DFT results

[r2SCAN] zirconium at the Σ3 (111)[1-10] symmetric tilt grain boundary in fcc aluminum, 1 solute atom per 0.83 nm² (remark: not checked against measurements; may depend on the cell's size): energy change on moving the solute from a substitutional site in bulk Al to its most stable site on either fracture surface = 0.00 eV